crystal; case; functional; shortest Pt-P distance (center to ligand) [Å]; longest Pt-P distance (center to ligand) [Å]; smallest P-Pt-P angle [degrees]; largest P-Pt-P angle [degrees]
gaseous Pt(PF3)3⁺; doublet, cation of: tris(trifluorophosphine)platinum; ωB97X-D3(BJ); 2.235; 2.282; 98; 163